[LAK] orthorhombic Au1 B2 Pt1 (space group No. 22) (remark: doubtful): extinction coefficient at 589 nm = 1.969